H-terminated Si(111) with one H per top-layer Si atom, reaction Si-H* + MoO2Cl2 → Si-MoO2Cl* + HCl (ligand exchange on a hydrogen-ended surface), 1.15 nm² cell by r2SCAN+rVV10 (remark: not checked against measurements) -> adsorption energy prior to reaction, negative for binding -0.30 eV, net reaction energy including product desorption, from separated reactants to separated products 0.68 eV, reaction energy ΔE, separated reactants → adsorbed products (before desorption) 0.44 eV, desorption energy of the gaseous product 0.24 eV
SiO2 (amorphous, OH coverage 4.1 nm⁻²), reaction O-H* + SiMe(OMe)3 → O-SiMe(OMe)2* + MeOH (first ligand exchange), 1.45 nm² cell by HSE06-D3(BJ)//r2SCAN+rVV10 (remark: not checked against measurements; one patch of a glass that a learned potential made) -> adsorption energy prior to reaction (negative values indicate binding) -1.32 eV, reaction energy after byproduct desorption, relative to the separated reactants -0.90 eV, net energy change from isolated reactants to isolated products at the most favorable site examined -1.01 eV, ΔE (separated reactants → adsorbed products, before desorption) -1.27 eV, desorption energy of the gas-phase product 0.36 eV
otherwise hydrogen-terminated Si(001) 2x1 surface, reaction SiH3CH3(g) → SiH3* + CH3* (dissociative adsorption) at the two atoms of one dimer (bare Ge and bare Ge), 2.36 nm² cell by ωB97M-V//r2SCAN+rVV10 with a CCSD(T) cluster correction (remark: not checked against measurements) -> adsorption energy prior to reaction, negative for binding -0.50 eV, reaction energy from separated reactants to product -1.86 eV
bixbyite In2O3(111) ALD starting surface with 3.4 bridging hydroxyls (OH) per nm², reaction O-H* + In(acac)3 → O-In(acac)2* + Hacac (first ligand exchange), 1.78 nm² cell by HSE06-D3(BJ)//r2SCAN+rVV10 (remark: not checked against measurements) -> adsorption energy prior to reaction, negative for binding -2.07 eV, net reaction energy including product desorption, from separated reactants to separated products -0.66 eV, reaction energy for the lowest-energy site found, between separated reactants and separated products -1.38 eV, reaction energy ΔE, separated reactants → adsorbed products (before desorption) -1.78 eV, desorption energy of the gaseous product 1.12 eV